First-principles data

Within scalar-relativistic r2SCAN, a pair of neutral Cr and Bi atoms in vacuum (lowest electronic state found) is found to have a highest occupied molecular orbital energy at a separation of 1.3 Å of -4.77 eV, a highest occupied molecular orbital energy at a separation of 1.4 Å of -4.36 eV, a highest occupied molecular orbital energy at a separation of 1.5 Å of -4.10 eV, a highest occupied molecular orbital energy at a separation of 1.6 Å of -3.91 eV, a highest occupied molecular orbital energy at a separation of 1.8 Å of -4.43 eV and a highest occupied molecular orbital energy at a separation of 2 Å of -4.83 eV. an isolated pair of neutral Tc and Os atoms (lowest electronic state found) was studied in scalar-relativistic r2SCAN, where its highest occupied molecular orbital energy at a separation of 0.8 Å equals -3.63 eV, its highest occupied molecular orbital energy at a separation of 0.9 Å equals -3.74 eV, its highest occupied molecular orbital energy at a separation of 1 Å equals -4.26 eV, its highest occupied molecular orbital energy at a separation of 1.1 Å equals -4.02 eV, its highest occupied molecular orbital energy at a separation of 1.2 Å equals -3.76 eV and its highest occupied molecular orbital energy at a separation of 1.3 Å equals -3.80 eV. Within scalar-relativistic r2SCAN, a pair of neutral Li and Ar atoms in vacuum (lowest electronic state found) is found to have a highest occupied molecular orbital energy at a separation of 3.25 Å of -3.12 eV. Within scalar-relativistic r2SCAN, a pair of neutral Be and Rh atoms in vacuum (lowest electronic state found) is found to have a highest occupied molecular orbital energy at a separation of 0.9 Å of -3.78 eV, a highest occupied molecular orbital energy at a separation of 1 Å of -4.31 eV, a highest occupied molecular orbital energy at a separation of 1.1 Å of -4.85 eV, a highest occupied molecular orbital energy at a separation of 1.2 Å of -4.57 eV, a highest occupied molecular orbital energy at a separation of 1.3 Å of -5.47 eV and a highest occupied molecular orbital energy at a separation of 1.4 Å of -5.48 eV. Within scalar-relativistic r2SCAN, an isolated pair of neutral Rb and Pd atoms (lowest electronic state found) is found to have a highest occupied molecular orbital energy at a separation of 2.2 Å of -3.10 eV and a highest occupied molecular orbital energy at a separation of 2.4 Å of -3.11 eV. a pair of neutral Cr and Kr atoms in vacuum (lowest electronic state found) was studied in scalar-relativistic r2SCAN, where its highest occupied molecular orbital energy at a separation of 1.2 Å equals -4.71 eV, its highest occupied molecular orbital energy at a separation of 1.3 Å equals -4.36 eV, its highest occupied molecular orbital energy at a separation of 1.4 Å equals -3.99 eV, its highest occupied molecular orbital energy at a separation of 1.5 Å equals -3.69 eV, its highest occupied molecular orbital energy at a separation of 1.6 Å equals -3.49 eV and its highest occupied molecular orbital energy at a separation of 1.8 Å equals -2.84 eV. an isolated pair of neutral P and Se atoms (lowest electronic state found) was studied in scalar-relativistic r2SCAN, where its highest occupied molecular orbital energy at a separation of 0.5 Å equals -2.86 eV, its highest occupied molecular orbital energy at a separation of 0.6 Å equals -2.93 eV, its highest occupied molecular orbital energy at a separation of 0.7 Å equals -2.54 eV, its highest occupied molecular orbital energy at a separation of 0.8 Å equals -2.45 eV, its highest occupied molecular orbital energy at a separation of 0.9 Å equals -2.45 eV and its highest occupied molecular orbital energy at a separation of 1 Å equals -2.48 eV. a pair of neutral Zn and Ta atoms in vacuum (lowest electronic state found) was studied in scalar-relativistic r2SCAN, where its highest occupied molecular orbital energy at a separation of 0.35 Å equals -5.79 eV, its highest occupied molecular orbital energy at a separation of 0.4 Å equals -5.98 eV, its highest occupied molecular orbital energy at a separation of 0.45 Å equals -5.24 eV, its highest occupied molecular orbital energy at a separation of 0.5 Å equals -4.64 eV, its highest occupied molecular orbital energy at a separation of 0.6 Å equals -4.36 eV and its highest occupied molecular orbital energy at a separation of 0.7 Å equals -4.58 eV. a pair of neutral Cl and La atoms in vacuum (lowest electronic state found) was studied in scalar-relativistic r2SCAN, where its highest occupied molecular orbital energy at a separation of 1.2 Å equals -2.47 eV, its highest occupied molecular orbital energy at a separation of 1.3 Å equals -2.38 eV, its highest occupied molecular orbital energy at a separation of 1.4 Å equals -2.65 eV, its highest occupied molecular orbital energy at a separation of 1.5 Å equals -2.71 eV, its highest occupied molecular orbital energy at a separation of 1.6 Å equals -2.51 eV and its highest occupied molecular orbital energy at a separation of 1.8 Å equals -3.21 eV. a pair of neutral Li and Sr atoms in vacuum (lowest electronic state found) was studied in scalar-relativistic r2SCAN, where its highest occupied molecular orbital energy at a separation of 0.1 Å equals -3.85 eV, its highest occupied molecular orbital energy at a separation of 0.125 Å equals -3.75 eV, its highest occupied molecular orbital energy at a separation of 0.15 Å equals -3.71 eV, its highest occupied molecular orbital energy at a separation of 0.2 Å equals -3.76 eV, its highest occupied molecular orbital energy at a separation of 0.25 Å equals -3.85 eV and its highest occupied molecular orbital energy at a separation of 0.3 Å equals -3.80 eV. a pair of neutral C and Fe atoms in vacuum (lowest electronic state found) was studied in scalar-relativistic r2SCAN, where its highest occupied molecular orbital energy at a separation of 0.35 Å equals -3.82 eV, its highest occupied molecular orbital energy at a separation of 0.4 Å equals -3.77 eV, its highest occupied molecular orbital energy at a separation of 0.45 Å equals -3.37 eV, its highest occupied molecular orbital energy at a separation of 0.5 Å equals -3.39 eV, its highest occupied molecular orbital energy at a separation of 0.6 Å equals -3.60 eV and its highest occupied molecular orbital energy at a separation of 0.7 Å equals -3.26 eV. Within scalar-relativistic r2SCAN, a pair of neutral Ar and Mn atoms in vacuum (lowest electronic state found) is found to have a highest occupied molecular orbital energy at a separation of 1.8 Å of -3.85 eV, a highest occupied molecular orbital energy at a separation of 2 Å of -3.76 eV, a highest occupied molecular orbital energy at a separation of 2.2 Å of -3.72 eV, a highest occupied molecular orbital energy at a separation of 2.4 Å of -3.81 eV, a highest occupied molecular orbital energy at a separation of 2.6 Å of -3.95 eV and a highest occupied molecular orbital energy at a separation of 2.8 Å of -4.09 eV. a pair of neutral S and Pd atoms in vacuum (lowest electronic state found) was studied in scalar-relativistic r2SCAN, where its highest occupied molecular orbital energy at a separation of 0.25 Å equals -6.01 eV, its highest occupied molecular orbital energy at a separation of 0.3 Å equals -6.56 eV, its highest occupied molecular orbital energy at a separation of 0.35 Å equals -7.55 eV, its highest occupied molecular orbital energy at a separation of 0.4 Å equals -7.34 eV, its highest occupied molecular orbital energy at a separation of 0.45 Å equals -6.78 eV and its highest occupied molecular orbital energy at a separation of 0.5 Å equals -6.32 eV. a pair of neutral Cu and Xe atoms in vacuum (lowest electronic state found) was studied in scalar-relativistic r2SCAN, where its highest occupied molecular orbital energy at a separation of 0.3 Å equals -3.16 eV, its highest occupied molecular orbital energy at a separation of 0.35 Å equals -3.33 eV, its highest occupied molecular orbital energy at a separation of 0.4 Å equals -1.84 eV, its highest occupied molecular orbital energy at a separation of 0.45 Å equals -2.44 eV, its highest occupied molecular orbital energy at a separation of 0.5 Å equals -3.51 eV and its highest occupied molecular orbital energy at a separation of 0.6 Å equals -2.81 eV. Within scalar-relativistic r2SCAN, a pair of neutral F and Pb atoms in vacuum (lowest electronic state found) is found to have a highest occupied molecular orbital energy at a separation of 1.2 Å of -3.37 eV, a highest occupied molecular orbital energy at a separation of 1.3 Å of -3.26 eV, a highest occupied molecular orbital energy at a separation of 1.4 Å of -3.26 eV, a highest occupied molecular orbital energy at a separation of 1.5 Å of -3.34 eV, a highest occupied molecular orbital energy at a separation of 1.6 Å of -3.45 eV and a highest occupied molecular orbital energy at a separation of 1.8 Å of -3.73 eV. Within scalar-relativistic r2SCAN, an isolated system of two neutral rhenium atoms (lowest electronic state found) is found to have a highest occupied molecular orbital energy at a separation of 1 Å of -4.53 eV, a highest occupied molecular orbital energy at a separation of 1.1 Å of -4.36 eV, a highest occupied molecular orbital energy at a separation of 1.2 Å of -4.22 eV, a highest occupied molecular orbital energy at a separation of 1.3 Å of -3.88 eV, a highest occupied molecular orbital energy at a separation of 1.4 Å of -3.42 eV and a highest occupied molecular orbital energy at a separation of 1.5 Å of -3.63 eV. a pair of neutral Ge and Rb atoms in vacuum (lowest electronic state found) was studied in scalar-relativistic r2SCAN, where its highest occupied molecular orbital energy at a separation of 2.2 Å equals -2.83 eV, its highest occupied molecular orbital energy at a separation of 2.4 Å equals -3.04 eV and its highest occupied molecular orbital energy at a separation of 2.6 Å equals -3.20 eV. Within scalar-relativistic r2SCAN, a pair of neutral Co and Te atoms in vacuum (lowest electronic state found) is found to have a highest occupied molecular orbital energy at a separation of 1.3 Å of -5.26 eV, a highest occupied molecular orbital energy at a separation of 1.4 Å of -5.46 eV, a highest occupied molecular orbital energy at a separation of 1.5 Å of -5.63 eV, a highest occupied molecular orbital energy at a separation of 1.6 Å of -5.57 eV, a highest occupied molecular orbital energy at a separation of 1.8 Å of -5.56 eV and a highest occupied molecular orbital energy at a separation of 2 Å of -5.51 eV. Within scalar-relativistic r2SCAN, a pair of neutral O and K atoms in vacuum (lowest electronic state found) is found to have a highest occupied molecular orbital energy at a separation of 0.35 Å of -4.11 eV, a highest occupied molecular orbital energy at a separation of 0.4 Å of -3.38 eV, a highest occupied molecular orbital energy at a separation of 0.45 Å of -1.82 eV, a highest occupied molecular orbital energy at a separation of 0.5 Å of -2.86 eV, a highest occupied molecular orbital energy at a separation of 0.6 Å of -2.63 eV and a highest occupied molecular orbital energy at a separation of 0.7 Å of -2.41 eV. Within scalar-relativistic r2SCAN, an isolated pair of neutral Fe and Mo atoms (lowest electronic state found) is found to have a highest occupied molecular orbital energy at a separation of 0.25 Å of -4.62 eV, a highest occupied molecular orbital energy at a separation of 0.3 Å of -6.74 eV, a highest occupied molecular orbital energy at a separation of 0.35 Å of -7.44 eV, a highest occupied molecular orbital energy at a separation of 0.4 Å of -5.89 eV, a highest occupied molecular orbital energy at a separation of 0.45 Å of -4.37 eV and a highest occupied molecular orbital energy at a separation of 0.5 Å of -3.02 eV. Within scalar-relativistic r2SCAN, an isolated pair of neutral Li and C atoms (lowest electronic state found) is found to have a highest occupied molecular orbital energy at a separation of 1.2 Å of -4.05 eV, a highest occupied molecular orbital energy at a separation of 1.3 Å of -4.43 eV, a highest occupied molecular orbital energy at a separation of 1.4 Å of -4.65 eV and a highest occupied molecular orbital energy at a separation of 1.5 Å of -4.78 eV. Within scalar-relativistic r2SCAN, an isolated pair of neutral Li and Be atoms (lowest electronic state found) is found to have a highest occupied molecular orbital energy at a separation of 0.6 Å of -5.76 eV, a highest occupied molecular orbital energy at a separation of 0.7 Å of -5.57 eV, a highest occupied molecular orbital energy at a separation of 0.8 Å of -5.36 eV, a highest occupied molecular orbital energy at a separation of 0.9 Å of -5.13 eV, a highest occupied molecular orbital energy at a separation of 1 Å of -4.89 eV and a highest occupied molecular orbital energy at a separation of 1.1 Å of -4.64 eV. an isolated pair of neutral Mg and Fe atoms (lowest electronic state found) was studied in scalar-relativistic r2SCAN, where its highest occupied molecular orbital energy at a separation of 0.15 Å equals -7.98 eV, its highest occupied molecular orbital energy at a separation of 0.2 Å equals -6.90 eV, its highest occupied molecular orbital energy at a separation of 0.25 Å equals -6.15 eV, its highest occupied molecular orbital energy at a separation of 0.3 Å equals -6.04 eV, its highest occupied molecular orbital energy at a separation of 0.35 Å equals -6.08 eV and its highest occupied molecular orbital energy at a separation of 0.4 Å equals -6.61 eV. Within scalar-relativistic r2SCAN, a pair of neutral Ge and Tl atoms in vacuum (lowest electronic state found) is found to have a highest occupied molecular orbital energy at a separation of 0.8 Å of -2.56 eV, a highest occupied molecular orbital energy at a separation of 0.9 Å of -5.84 eV, a highest occupied molecular orbital energy at a separation of 1 Å of -6.24 eV, a highest occupied molecular orbital energy at a separation of 1.1 Å of -5.93 eV, a highest occupied molecular orbital energy at a separation of 1.2 Å of -5.65 eV and a highest occupied molecular orbital energy at a separation of 1.3 Å of -5.44 eV.